First-principles data

Calculations on W self-diffusion along the Σ11 (332)[1-10] symmetric tilt grain boundary in bcc W with DFT-r2SCAN (remark: this method missed its lab check) yield an energy of formation of a W vacancy of 2.01 eV and a self-interstitial formation energy E$_{f}$^SIA of W of 2.89 eV.
Calculations on one He atom in amorphous GeO2 (at one cell's bottleneck, in a ring of 8 Ge and 8 O atoms, centred 2.24 Å from the nearest atom of the undisturbed glass, closest contact He to O 2.38 Å) with r²SCAN+rVV10 (remark: not checked against measurements; a learned potential made the glass) yield an activation energy for permeation, from the gas phase to the top of the easiest path through the glass of 0.16 eV, a migration barrier from the lowest-energy site to the highest saddle point on the most favorable path through the glass of 0.19 eV and a zero-point energy (ZPE) correction to the energy barrier for permeation of 0.04 eV.
With harmonic transition-state theory on optB88-vdW//rev-vdW-DF2, we obtain for the elementary step MoOCl$_{3}$* → MoOCl$_{2}$* + Cl* on CO-covered Mo(110) with 10.7 preadsorbed CO per nm² (slab cell with a surface area of 1.12 nm²) (remark: the same calculation in rev-vdW-DF2 missed its lab check on clean surfaces' barriers; the saddle has no imaginary mode on a rigid slab; may be too fast, as any rise to the separated fragments isn't counted) a log₁₀ of the reaction probability per gas-surface collision at 300 °C, without blocking by the layer of -2.3.
With LC-ωPBE-D3(BJ)/SMD//B3LYP-D4, we obtain for the oxalic-acid wet-etch step that breaks the Zn-O bond of Zn(OH)(H$_{2}$O)$_{2}$-OZn(OH)(H$_{2}$O)$_{2}$ in water (cluster model of an IGZO- or ITO-type oxide of In, Ga, Zn or Sn) (3 additional explicit water molecules, 1 M etchant, pathway in which the metal first binds the incoming group) (remark: this method missed its lab check; the metal has fewer neighbors than in many solids, so may react far more easily than its film; the metal may hold too few waters; ωB97M-V's barriers on metals are below measured ones; forms with a further bridge, which can be much lower, were left out) a Gibbs free energy of activation ΔG‡ at 25 °C for the greatest climb from the reactants or any previously reached minimum of 28.4 kJ mol⁻¹ and a log10 of the per-bond transition state theory rate in s⁻¹ at 25 °C in 1 M etchant of 7.8.
Calculations on an Al atom (in C2H6Al; bonded to 2 C, and to Br of the surface) of reacted AlMe3 (split into C2H6AlBr (with Br from the slab, with no bond to the surface) and CH3 (on Si)) on Si(100)-(2×1):Br with Br–Si–Si–Br dimers (0.85 nm⁻² coverage) with HSE06 ΔSCF on r²SCAN+rVV10 geometries (remark: its lab check passed, but had no case like this; its calibration, in a metal, may not carry over; other products may be lower) yield an E$_{B}$(Al 2p3/2) (adsorbate-free surface E$_{vac}$ = 0, calibrated to one experimental line) of 79.18 eV.
With HSE06 ΔSCF on r²SCAN geometries, we obtain for the $\mathrm{Ba_{Hf}}$–$\mathrm{N_{O}}$ pair in monoclinic hafnium(IV) oxide (charge +3, on the O site with 3 Hf at 2.04 to 2.14 Å, atom: Ba with 9 O at 2.31 to 3.19 Å and 1 N at 2.82 Å, part of the defect) (remark: such values missed their lab check, which had only other elements) a Ba 3d XPS chemical shift vs. Ba on the Hf site (q = -2) of 3.25 eV.
With r²SCAN ΔSCF on r²SCAN+rVV10 geometries, we obtain for a Ti atom (in C12H30N3Ti; bonded to 3 N, and to O of the surface) of the adsorbed product of the step O-H* + Ti(NEt2)4 → O-Ti(NEt2)3* + HNEt2 on OH-terminated anatase TiO$_{2}$(001) (4.7 terminal OH nm⁻²) (0.78 nm⁻² coverage) (remark: its lab check passed, but had no case like this; the real surface's full reconstruction is left out; its calibration, in a metal, may not carry over; the product may have lower forms; less sure for a transition metal in a compound) an E$_{B}$(Ti 2p3/2) (adsorbate-free surface E$_{vac}$ = 0, calibrated to one experimental line) of 460.78 eV.
With binary-encounter-Bethe (BEB) theory on G0W0 levels//ωB97X-D3(BJ), we obtain for gaseous Mo(CF3)Cl5 (name: pentachloro(trifluoromethyl)molybdenum) (remark: not checked against measurements) a 100 eV total electron ionisation (EI) cross-section of 25.8 Å², a 200 eV total electron ionisation (EI) cross-section of 20.9 Å², a 500 eV total electron ionisation (EI) cross-section of 12.5 Å² and a 1000 eV total electron ionisation (EI) cross-section of 7.66 Å².
Calculations on a surface Ni atom (bonded to 4 Si, and to N of the adsorbate; 0.7 Å above the adsorbate-free surface's top heavy atom) beside intact adsorbed Ta(NtBu)(NEt2)3 on clean (010)-oriented NiSi surface (Pnma convention, b shorter than a and c) (0.44 nm⁻² coverage) with PBEsol ΔSCF on r²SCAN+rVV10 geometries (remark: its lab check passed, but had no case like this; the thin slab distorts; the surface is metastable, as it has a lower form) yield a Ni 2p3/2 BE shift from the substrate signal of -0.66 eV.
With HSE06-D3//r²SCAN+rVV10, we obtain for Cl2 adsorbed on bare rutile SnO2(110) (coverage 0.78 per nm², reacted: split into Cl (on O) and Cl (on Sn), 1 Cl-Cl bond opened) (remark: not checked against measurements; depends on the slab's thickness; other products may be lower) an energy change on reactive adsorption of the gas-phase molecule (negative if exothermic) of -1.45 eV.
Calculations on an O vacancy with added 2 H near the interface of orthorhombic Hf0.5Zr0.5O2(100) on amorphous SiO2 (5.7 Å into the amorphous SiO2 from interface 1) with HISS (remark: one site in one model; a metastable level in HSE06; the same calculation in HSE06 missed its lab check) yield an ε(+1/0) − E$_{VBM}$ (orthorhombic Hf$_{0.5}$Zr$_{0.5}$O$_{2}$) of 1.66 eV.
With harmonic transition-state theory on rev-vdW-DF2, we obtain for the reaction SiH3CH3* → CH3* + SiH3* on Co/Si-terminated CoSi(100) precovered with 6.8 CH3 per nm² (slab cell with a surface area of 1.17 nm²) (remark: this method missed its lab check on clean surfaces' barriers; the layer rearranges into a higher form than its reference, and a lower one may exist) a log10 of the forward rate constant in s⁻¹ at 200 °C of -2.1, a log10 of the forward rate constant in s⁻¹ at 300 °C of 0.4, a log10 of the forward rate constant in s⁻¹ at 400 °C of 2.2, a log10 of the backward rate constant in site⁻¹ s⁻¹ at 300 °C and unit coverages of 5.2 and a log₁₀ of the reaction probability per gas-surface collision at 300 °C, without blocking by the layer of -13.5.